DFT results

Compound, Space group, System, Method, Remark, Result
ZrS2, -, two-dimensional structure, DFT-PBEsol, -, theoretical smallest direct gap 1.612 eV
CaRuO4, "I41/a, #88", -, SevenNet-0 (machine-learned potential), not the ground state, volume 13.4 Å³ per atom
MgSnF6, "R-3, #148", -, DFT-PBEsol, -, formation energy -2.92 eV per atom
CH3N3O2Se, P-1, +1.6% biaxial strain in the (010) plane, DFT (r2SCAN), -, theoretical band gap 4.09 eV
LaGaSe2, "Cm, #8", -, optB88-vdW, -, hole mass (harmonic mean over directions) 0.295 m_e
NiPd2Fe, "P4/mmm, #123", -, EAM (force field), without LO-TO splitting, highest zone-center phonon 249 cm⁻¹
RuMo3, "P21/m, #11", at a pressure of 3 GPa, DFT (r2SCAN), -, longest distance from Mo to its first shell of neighbours 2.985 Å; change in volume -1.101 %
Ni2Mo3O8, P63mc, +2% uniaxial strain along [0001], hybrid DFT (HSE06), doubtful: a label or description may not fit the structure that was computed, magnetic moment 0.31 μB per atom